Crystal	Symmetry	Case	Functional	Remark	Atomic p spin population ρp (PAW sphere) [electrons]
HfO₂	#29	defect pair of oxygen-site nitrogen and oxygen-site nitrogen, charge -1, spin 1/2, on the O site with 3 Hf at a mean 2.10 Å and the O site with 4 Hf at a mean 2.18 Å, about C1 symmetry, nucleus: N with 4 Hf at 2.08 to 2.17 Å, part of the defect, 2.77 Å from the atom with the most spin	HSE	this charge is never the stable one; the electron may be partly the host's own	0.045
alpha-quartz SiO₂	-	silicon-site cadmium, charge +1, spin 3/2, about C1 symmetry, nucleus: O with 1 Si at 1.67 Å, with the most spin	HSE	a lower, rearranged state exists	0.749